Calculated properties

the aqueous cleavage of the Si-Si bond of SiH3-SiH3 (a cluster model of silicon) by HF, 2 further explicit waters, etchant at 1 mol/L, associative path by ωB97M-V/SMD//B3LYP-D4 (remark: this method missed its lab check) => gas-phase electronic term ΔE‡_gas of the Gibbs energy of activation at 25 °C 149.8 kJ mol⁻¹, continuum solvation correction ΔΔG_solv to the free-energy barrier at 25 °C -78.4 kJ mol⁻¹, ΔZPVE term in ΔG‡ (25 °C) 2.0 kJ mol⁻¹, thermal enthalpy part of the Gibbs energy barrier at 25 °C 0.5 kJ mol⁻¹, entropic contribution (−TΔS‡) to the Gibbs free energy of activation at 25 °C 40.6 kJ mol⁻¹